r2SCAN+rVV10//rev-vdW-DF2 run on reaction WH2Cp2* → WH2(cyclo[CCHCHCHCH])(Cp)* + H* on W(110) (remark: this method puts whole depositions too far uphill) finished: reaction energy with each species adsorbed separately = -0.90 eV
optB88-vdW//r2SCAN+rVV10 run on bare Ir(111), reaction H2 → H* + H*, 1.02 nm² cell (remark: not checked against measurements) finished: final-state energy with products adsorbed, relative to reactants at infinite separation = -0.63 eV
optB88-vdW//rev-vdW-DF2 run on Br–H bond cleavage in adsorbed HBr, leaving Br* and H*, on tetragonal MoSi2(112) with Si termination (remark: not checked against measurements) finished: reaction energy with each species adsorbed separately = -1.83 eV
r2SCAN+rVV10//rev-vdW-DF2 run on MoOCl* → MoO* + Cl* on Mo(110) (remark: this method puts whole depositions too far uphill) finished: reaction energy with each species adsorbed separately = 0.13 eV
rev-vdW-DF2 run on reaction Ti(C6H6)* → Ti* + C6H6* on Si-terminated C54-TiSi2(111) (remark: this method puts whole depositions too far uphill) finished: reaction energy with each species adsorbed separately = 1.49 eV
RPBE//rev-vdW-DF2 run on loss of one H atom from adsorbed AlH2Br to the surface, forming AlHBr* and H*, on Al-terminated Al3Ta(110) (remark: this method puts whole depositions too far uphill) finished: reaction energy with each species adsorbed separately = 0.67 eV
RPBE//rev-vdW-DF2 run on the reaction CH2CHCCH* → CH2CHCC* + H* on Si-terminated PtSi(011) (axes b < a < c) (remark: not checked against measurements; the surface itself rearranges) finished: reaction energy with each species adsorbed separately = 0.86 eV
rev-vdW-DF2 run on conversion of adsorbed CCHCHCHCH(C)O and adsorbed oxygen into adsorbed CCHCCHCH(C)O and adsorbed OH on Ru(10-15) (remark: not checked against measurements) finished: reaction energy with each species adsorbed separately = 0.82 eV
r2SCAN+rVV10 run on otherwise clean Si0.75Ge0.25(001)-2×1, strained to the lattice of Si (−1.0%), reaction Cl* + H* → HCl(g) (recombinative desorption) at neighbouring atoms of two dimers in one row (Ge-Cl and Ge-H), 2.36 nm² cell (remark: not checked against measurements; one random arrangement of the alloy) finished: reaction energy with products at infinite separation = 1.74 eV, ΔE(ads. products), pre-desorption reaction energy = 1.31 eV, desorption energy of the gaseous product = 0.43 eV
r2SCAN+rVV10//rev-vdW-DF2 run on the reaction cyclo[CCCH2CH2CHCHCH2CH]* → cyclo[CCCH2CH2CCHCH2CH]* + H* on Rh(211) (remark: not checked against measurements; the slab's lower magnetic state isn't used) finished: reaction energy with each species adsorbed separately = 0.29 eV
r2SCAN+rVV10//rev-vdW-DF2 run on loss of one H atom from adsorbed SiH2F to the surface, forming SiHF* and H*, on Si-terminated Mo5Si3(110) (remark: not checked against measurements) finished: reaction energy with each species adsorbed separately = -0.01 eV
HSE06-D3(BJ)//r2SCAN+rVV10 run on amorphous Al2O3 with 7.2×10¹⁴ OH/cm², reaction [C4H9O3P]H* + MoOCl4 → [C4H9O3P]MoOCl3* + HCl at a full inhibitor layer of butylphosphonic acid (bound by BuPO3H2 + OH* → PC4H10O3* + H2O; 5.4 per nm²), slab cell with a surface area of 1.11 nm² (remark: not checked against measurements; a chelated product may be lower; one patch of a glass that a learned potential made; other bonds change too; the reference layer relaxed to a lower form; the slab has a lower form) finished: reaction energy to the fully separated products, referenced to the separated reactants = 1.00 eV
PBE0-D3(BJ) on r2SCAN+rVV10 geometries run on amorphous SiO2 with one OH group to six Si (modelled as Si36O75H6), reaction Si-O + H2 → Si-H + H-O of one molecule with one Si-O bond, at one 1.64 Å bond picked for a low transition state, with the attacked Si bonded to 4 O, and the leaving O to 2 Si at an angle of 120° to the bond (remark: the same calculation in r2SCAN+rVV10 missed its lab check on reaction energies; the glass is a bond-switching model) finished: reaction energy ΔE referenced to the isolated molecule and the bare glass, negative if favorable = 0.66 eV
rev-vdW-DF2 run on SiCl_ads → Cl_ads + Si_ads on the (111) surface of nickel (remark: not checked against measurements) finished: reaction energy with each species adsorbed separately = 0.02 eV
HSE06-D3(BJ)//r2SCAN+rVV10 run on H-covered Si(111), reaction SiH2(g) + H* → SiH3* (insertion in a surface bond) at a surface Si atom, 1.15 nm² cell (remark: not checked against measurements; a structure isn't fully relaxed) finished: E(product) − E(separated reactants) = -3.06 eV
optB88-vdW//r2SCAN+rVV10 run on SiOCH model surface of methylated a-SiO2 (2.8 Si-CH3/nm², 1.4 OH/nm²), reaction O-H* + Hf(MeCp)2Me(OMe) → O-Hf(MeCp)2Me* + MeOH (Hf(MeCp)2Me(OMe) = methoxo(methyl)bis(methylcyclopentadienyl)hafnium), slab cell with a surface area of 1.45 nm² (remark: not checked against measurements; one patch of a glass that a learned potential made; the slab may have a lower form) finished: final-state energy with products adsorbed, relative to reactants at infinite separation = -0.97 eV, reaction energy to the fully separated products, referenced to the separated reactants = -0.70 eV, annealed-surface reaction energy, separated reactants to separated products = -1.03 eV, desorption energy of the gaseous by-product = 0.27 eV